DFT results

When RuO4(a) → RuO3(a) + O(a) on the Ru(0001) surface with a preadsorbed oxygen density of 9.8 atoms/nm² (surface cell area 1.02 nm²) is calculated with harmonic transition-state theory on rev-vdW-DF2 (remark: this method missed its lab check on clean surfaces' barriers; the saddle has no imaginary mode on a rigid slab; the layer rearranges into a higher form than its reference, and a lower one may exist), the log10 of the forward rate constant in s⁻¹ at 200 °C is 11.1, the log10 of the forward rate constant in s⁻¹ at 300 °C is 11.3, the log10 of the forward rate constant in s⁻¹ at 400 °C is 11.5, the log10 of the reverse rate coefficient in s⁻¹ per surface site at 300 °C, for unit coverages of the reacting species is 2.9 and the log10 γ (reaction probability per gas-phase collision with the surface, no blocking by the layer, 300 °C) is 0.0.